Simulation summary

At the PBEsol ΔSCF on r2SCAN+rVV10 geometries level, a surface O atom (bonded to H and Hf, and to Ta of the adsorbate; 0.1 Å above the adsorbate-free surface's top heavy atom) beside the adsorbed product of the step O-H* + Ta(NMe2)5 → O-Ta(NMe2)4* + HNMe2 on hydroxylated m-HfO₂(1̄11) slab with 2.3 singly coordinated and 2.3 bridge-bonded OH groups per nm² of surface (coverage = 0.76/nm2) (remark: its lab check passed, but had no case like this; the product may have lower forms) shows an O 1s core-level binding energy (CLBE, from the surface's pre-adsorption vacuum level, aligned to one measured peak) of 536.56 eV and an O 1s relative binding energy (substrate line set to zero) of 1.21 eV.